{"compound": "GeSnO4", "space_group": "P-6m2", "method": "DFT-PBEsol", "density [g/cm³]": 2.843, "mean distance to the nearest neighbour [Å]": 1.781, "lattice constant a [Å]": 5.953, "lattice constant c [Å]": 9.718, "mean distance from the Sn site to its 4 nearest neighbours [Å]": 1.905}
{"compound": "Pb2NiWO6", "space_group": "Fm-3m", "system": "-2% uniaxial strain along [001]", "method": "DFT-r2SCAN", "density [g/cm³]": 10.03, "mean distance to the nearest neighbour [Å]": 2.102, "shortest distance from Pb to its first shell of neighbours [Å]": 2.792, "longest distance from Pb to its first shell of neighbours [Å]": 2.829, "mean transverse strain [%]": 0.693}